Calculated properties

| Crystal | Space group | Functional | Magnetic moment [μB/atom] |
|---|---|---|---|
| Fe₂Ba₂O₅ | P4/mmm, No. 123 | r2SCAN+U | 0.00 |
| InSiTe₃ | R3̄, No. 148 | hybrid DFT (HSE06) | 0.00 |